DFT results

Formula, Symmetry, Theory, max. atomic moment [μ_B], Js [T], Magnetic energy difference ΔE = E_other − EFM (lowest-energy other order) [meV per magnetic atom]
Ti2VO4, #43, hybrid DFT (HSE06), 2.00, 0.16, 9